Simulation summary

HF with trifluoroacetic acid, 160 °C, 1500 Pa by B3LYP-D3(BJ) saddle energies with OrbMol vibrations in Eyring rates (remark: the pressure is the additive's, beside 1,000 Pa of HF) -> helper's share of the nitride's rate 0.99, log10 of the nitride's etch rate in nm/min -1.17, log10 of the selectivity for nitride 6.76